Calculated properties

* GaN, Be substituting for Ga, charge 0, spin 1/2, about C3v symmetry, nucleus: Ga with 4 N at 1.94 to 1.95 Å, 4.37 Å from the atom with the most spin, mean of 6 alike: HSE06 (remark: the isotropic part lacks core polarization) A$_{iso}$(⁶⁹Ga) -6.05 MHz, axial hyperfine coupling constant b of ⁶⁹Ga (with A∥ = a + 2b) 0.78 MHz